Computed values

When (CH3)2NNH2(a) → CH3N(CH2)NH2(a) + H(a) on Ru(0001) precovered with 1.3 2,3-dimethylbutadiene/nm² (1.59 nm² cell, dmbd: 2,3-dimethylbutadiene) is calculated with harmonic transition-state theory on rev-vdW-DF2 (remark: this method missed its lab check on clean surfaces' barriers; any barrier to entering the layer is left out; may be too fast, as any rise to the separated fragments isn't counted), the log10 of the reaction probability per collision from the gas (300 °C, if the layer doesn't block it) is 0.0.
We ran harmonic transition-state theory on rev-vdW-DF2 on H$_{2}$O$_{2}$* → 2 OH* on O-precovered Mo(110) (10.7 O/nm²) (1.12 nm² cell) (remark: this method missed its lab check on clean surfaces' barriers; the layer has a lower arrangement that the search missed; any barrier to entering the layer is left out; no saddle, as the path falls straight to the products) and found that its log10 of the reaction probability per collision from the gas (300 °C, if the layer doesn't block it) is 0.0.
We ran harmonic transition-state theory on optB88-vdW//rev-vdW-DF2 on the reaction RhCl3* → RhCl2* + Cl* on Rh(111) precovered with 9.9 Si per nm² (1.01 nm² cell) (remark: the same calculation in rev-vdW-DF2 missed its lab check on clean surfaces' barriers; may be too fast, as any rise to the separated fragments isn't counted) and found that its log10 of the reaction probability per collision from the gas (300 °C) is 0.0.
We ran harmonic transition-state theory on RPBE//rev-vdW-DF2 on *Ir(CH$_{2}$CHCH$_{2}$)$_{3}$ → *Ir(CH$_{2}$CHCH$_{2}$)$_{2}$(CH$_{2}$CHCH) + *H on CO*-precovered Ir(111), 5.6 CO* nm⁻² (1.61 nm² cell) (remark: the barrier may be too high, as the path starts above the reactants' lowest state; any barrier to entering the layer is left out; may be too fast, as any rise to the separated fragments isn't counted) and found that its log10 of the reaction probability per collision from the gas (300 °C, if the layer doesn't block it) is -19.0.
We ran harmonic transition-state theory on optB88-vdW//rev-vdW-DF2 on AlI$_{3}$(ads) → AlI$_{2}$(ads) + I(ads) on Me-amd-precovered (3.0 nm⁻²) Al/Ni-terminated NiAl(110) (1.64 nm² cell, Me-amd: N,N'-dimethylacetamidinate) (remark: the same calculation in rev-vdW-DF2 missed its lab check on clean surfaces' barriers; any barrier to entering the layer is left out; no saddle, as the path falls straight to the products; may be too fast, as any rise to the separated fragments isn't counted) and found that its log10 of the reaction probability per collision from the gas (300 °C, if the layer doesn't block it) is -3.1.